crystal & system & theory & remark & result \\
\hline
Si(100)-(2×1), with one H on each dimer atom & band of the rock of CH3 bonded to Al (the 2nd highest in wavenumber of 3 such; 2 modes per cell) at the reacting site after the step Si-H* + AlMe3 → Si-AlMe2* + CH4, 1.2 nm² cell & r2SCAN+rVV10 & the product may have lower forms & harmonic vibrational frequency (intensity-weighted average) 639 1/cm; harmonic frequency with H replaced by D 503 1/cm \\
α-cristobalite SiO$_{2}$(101) with a single-silanol density of 4.9 nm⁻² & band of the Si-O stretch of OH bonded to Hf and Si (mixed with the motion of the slab's own bonds; one mode per cell) at the reacting site before the step O-HfCl3* + H2S → O-HfCl2(SH)* + HCl (earlier: HfCl4 binds at O-H and loses Cl as HCl), lateral cell size 1.6 nm² & GGA-PBEsol & such values missed their lab check in r2SCAN+rVV10; less sure, as it couples to atoms that were held & band position (harmonic approximation) 809 1/cm \\
hydroxylated m-HfO$_{2}$($\bar{1}$11) surface (OH coverage: 2.3 nm⁻² terminal, 2.3 nm⁻² bridging) & band of the antisymmetric Mo-C stretch of C bonded to Mo and O (mixed with the skeletal bend at Hf bonded to seven O; the higher in wavenumber of 2 such; 2 modes per cell) at the reacting site after the step Mo(CO)6 → Mo(CO)5* + CO, lateral cell size 1.3 nm² & r2SCAN+rVV10 & such values missed their lab check in r2SCAN+rVV10; the product may have lower forms & harmonic vibrational frequency (intensity-weighted average) 451 1/cm; harmonic frequency with H replaced by D 452 1/cm \\